1. Ag2TlInS4 [I-4]: DFT-LDA heat of formation -0.4 eV atom⁻¹
2. wurtz-stannite Cu₂MgSiS₄, As substituting for Si, sublattice concentration 1/4: DFT (PBEsol) (remark: doubtful: the moment doesn't fit the electron count, so bands are partly filled on this k-mesh) total magnetization of the cell 0.665 Bohr magnetons, largest on-site spin moment 0.073 Bohr magnetons
3. In₂IrLa [Cmcm]: r²SCAN-L DOS near E_F (about ±0.2 eV) 0.519 states/eV per atom
4. hexagonal perovskite Nb₄Ba₅O₁₅, Mn substituting for Nb (3-fold site), sublattice concentration 1/4: hybrid DFT (HSE06) (remark: doubtful: the run may have ended in a false, metastable or unconverged electronic or spin state) substitution energy E_sub 7.2 eV